Task: estimate the r²SCAN result for a 2D form of Bi2 Ge1 Te4.
Answer: theoretical band gap E_g 1.23 eV

Task: estimate the GGA-PBE result for tetragonal zirconium niobium carbide (ZrNbC₂) in P4/mmm.
Answer: ΔE_f -0.76 eV atom⁻¹